Simulation summary

tetragonal CsMnBi (P4/nmm) by r2SCAN+rVV10 → mean Bader basin volume (Cs) 40.7 Å³, mean Bader basin volume (Mn) 18.4 Å³, mean Bader basin volume (Bi) 46.3 Å³
monoclinic Y5ScN6 (C2/m) by r2SCAN → gap slope with pressure -9.8 meV/GPa, computed gap slope with log volume 1.70 eV, computed least direct gap slope with log volume 2.49 eV, hydrostatic bulk modulus 174 GPa